Q: What does LAK on r2SCAN geometries give for a Zn atom (bonded to 4 O; 2.98 Å from the defect) at interstitial H (charge -1; as a hydroxyl; nearest metals Ga at 2.3 Å, In at 2.6 Å, Zn at 3.0 Å, Ga at 3.1 Å and In at 3.1 Å) in amorphous InGaZnO4 with a low mass density of 4.75 g cm⁻³ (remark: such values missed their lab check; a learned potential made the glass; metals trap two of the electrons, and in HSE06 such forms are almost never as stable as charge +1)?
A: The quadrupole coupling C_Q of ⁶⁷Zn is -17.2 MHz.